Calculated properties

HSE06 hybrid DFT run on cubic ScPtAgIn (space group F-43m) (remark: doubtful: it includes the strain energy of another functional's geometry) finished: heat of formation = -0.8 eV/atom
DFT-LDA run on rhombohedral Mg3V2O8 (0001) surface (space group R-3m), 9.1 Å thick layer finished: conduction band minimum below the vacuum level = 5.6 eV